Computed values

CoPt$_{5}$Cu$_{6}$ (space group P$\bar{6}$2m, #189) was studied in PBEsol, where its atomic volume equals 13.1 Å³/atom.

CuHg$_{2}$AlS$_{4}$ (space group I$\bar{4}$, #82) was studied in PBEsol, where its bulk modulus equals 73 GPa.

Within PBEsol, SrCaZr$_{2}$O$_{6}$ (space group Pmc2$_{1}$, #26) is found to have a formation enthalpy of -3.37 eV atom⁻¹.

Within vdW-DF3-opt2, germanium ditelluride (space group Pbcn, #60) (remark: without LO-TO splitting) is found to have a highest phonon wavenumber at q = 0 (without LO–TO splitting) of 151 cm-1.

Within HSE06, Ta$_{2}$Co$_{3}$Cu (space group R$\bar{3}$m, #166) (+4.5% [0001]/[1$\bar{1}$00] shear strain) (remark: without LO-TO splitting) is found to have a highest phonon wavenumber at q = 0 (without LO–TO splitting) of 425 cm-1.

tetragonal CHN (P = 4.5 GPa) was studied in TASK, where its calculated E$_{g}$^dir equals 7.156 eV.

Within r²SCAN+D4, monoclinic Cu$_{2}$SiS$_{3}$ (under uniaxial strain of +3.6% in the [001] direction) is found to have an atomic volume of 17.4 Å³/atom.

Within SevenNet-l3i5 (machine-learned potential), Mg$_{2}$LaBiO$_{6}$ (space group R$\bar{3}$, #148) is found to have a formation enthalpy of -2.16 eV atom⁻¹.